DFT results

| Compound | Space group | System | Theory | Result |
|---|---|---|---|---|
| monoclinic CoNiAgSb₄ | No. 12 | (010)-plane biaxial strain: +1% | TM | DOS within ~0.4 eV of EF 0.556 states/eV per atom |
| monoclinic Pd₈SbP₂ | No. 12 | (100)-plane biaxial strain: -1.5% | PBEsol | DOS within ~0.4 eV of EF 0.361 states/eV per atom; strain energy Es 5.878 meV atom⁻¹; ⟨σ∥⟩ (tension positive) -4.332 GPa |
| hexagonal Nb₂NiAl₃ | No. 194 | (101̄0)-plane biaxial strain: +2.4% | MVS | DOS within ~0.4 eV of EF 0.502 states/eV per atom |
| monoclinic WAsS₅ | No. 15 | cell parameters taken from WPS₅ | r²SCAN+SOC | DOS within ~0.4 eV of EF 0.355 states/eV per atom |
| tetragonal ordered NbCo₂Al₀.₅Ga₀.₅ | No. 123 | P4/mmm-type order, 100% pairs of dissimilar atoms | PBEsol | DOS within ~0.4 eV of EF 0.519 states/eV per atom; degree of spin polarisation around EF 12.69 %; maximum local spin moment 0.994 Bohr magnetons |
| HfZrPt12In2 | I4/mmm | +3% biaxial strain in the (110) plane | r2SCAN | DOS within ~0.4 eV of EF 0.472 states/eV per atom; strain energy Es 21.23 meV atom⁻¹; ⟨σ∥⟩ (tension positive) 6.574 GPa |
| ZrNbMo2Cr4C4 | I4mm | at 7.5 GPa | PBEsol | DOS within ~0.4 eV of EF 0.601 states/eV per atom |
| triclinic Hf₄CN₂ | No. 1 | P1-type order, 25% pairs of dissimilar atoms | r2SCAN | DOS within ~0.4 eV of EF 0.278 states/eV per atom; ΔE relative to the C2/m configuration -23.20 meV atom⁻¹ |
| orthorhombic RuAl₂ | No. 62 | - | vdW-DF2 | DOS within ~0.4 eV of EF 0.432 states/eV per atom; Hill-averaged shear modulus GH 66.26 GPa; modulus of elasticity (Hill average) 171.8 GPa; ΔE (vs. Fddd phase) 89.52 meV atom⁻¹; VRH Poisson's ratio 0.297; longitudinal acoustic velocity (polycrystalline average) 6.286 km/s |
| orthorhombic AgCuHgGeSe₄ | No. 40 | +2.4% uniaxial strain parallel to [100] | PBEsol | DOS within ~0.4 eV of EF 0.416 states/eV per atom; strain energy Es 1.945 meV atom⁻¹; uniaxial stress σ (positive in tension) 1.163 GPa |
| tetragonal Ti₈Ru₃Cu₅ | No. 99 | - | r²SCAN+rVV10 | DOS within ~0.4 eV of EF 0.966 states/eV per atom |
| triclinic La₂Y₃PdPt | No. 2 | - | r2SCAN | DOS within ~0.4 eV of EF 1.122 states/eV per atom |
| Hf2Zr2Se7Te | Cm | at 1.5 GPa | rVV10 | DOS within ~0.4 eV of EF 0.184 states/eV per atom |
| rhombohedral Ta₇Co₆ | No. 166 | - | TASK | DOS within ~0.4 eV of EF 0.949 states/eV per atom |
| LaPtNi3Pd | Imma | - | r2SCAN | DOS within ~0.4 eV of EF 0.976 states/eV per atom |
| trigonal Ba₂SrFe₃O₉ | No. 164 | +1.5% [112̄0]/[11̄00] shear strain | PBEsol | DOS within ~0.4 eV of EF 0.245 states/eV per atom; degree of spin polarisation around EF -28.07 %; maximum local spin moment 2.759 Bohr magnetons; strain energy Es 0.853 meV atom⁻¹; σ_shear 1.593 GPa |